{"formula": "ordered Hg0.8Mg0.2S", "sg": "#160", "xc": "DFT (r2SCAN)", "theoretical minimum direct band gap [eV]": 0.225}
{"formula": "CoPSe", "sg": "P213", "xc": "PET-OMat-S (machine-learned potential)", "wavenumber of the lowest-lying optical phonon at the Brillouin zone centre (negative if imaginary) [cm⁻¹]": 161.7}
{"formula": "CuIn2PSe2", "sg": "#119", "case": "under 8 GPa", "xc": "DFT-PBEsol", "wavenumber of the lowest-lying optical phonon at the Brillouin zone centre (negative if imaginary) [cm⁻¹]": 25.36}
{"formula": "Zr-Cr-Mn compound ZrCr2Mn", "sg": "#216", "case": "with the lattice vectors of TiCr2Mn", "xc": "DFT (r2SCAN)", "remark": "doubtful", "theoretical electronic band gap [eV]": 0.00}